Simulation summary

| formula | symmetry | theory | bulk modulus B_0 [GPa] |
|---|---|---|---|
| Bi2Zr2O7 (bismuth zirconate) | P2_12_12_1 | r2SCAN | 79 |
| Mg3VO4 | I4/mmm | r²SCAN+U | 172 |
| GaZrNbO6 | I-4 | r2SCAN | 184 |
| Mg4Hf3Zr9C3N13 | R3m | r2SCAN | 240 |
| Al2SbTe | P-3m1 | r²SCAN+rVV10 | 32 |
| SiAs4S4 | I-4 | r²SCAN+rVV10 | 21 |
| Na3W2O7 | Cmc2_1 | PBEsol | 104 |
| K2In2BiSb | Cm | r²SCAN+rVV10 | 24 |